Crystal, Case, Theory, Remark, Core-level Co 2p3/2 binding-energy shift (relative to Co bonded to 5 C and Co in gaseous CCTBA) [eV]
clean (0001) surface of β-Si3N4, "Co atom (bonded to 4 C and Co, and to N and Si of the surface) of intact adsorbed dicobalt hexacarbonyl tert-butylacetylene, adsorbate coverage of 0.67 per nm²", HSE06 ΔSCF on r2SCAN+rVV10 geometries, "not checked against measurements; the surface is metastable, as it has a lower form; partly dissociated, with a bond stretched by over 18%; at best metastable, as a reacted form is lower; a bond of the surface opens; less sure for a transition metal in a compound", -1.07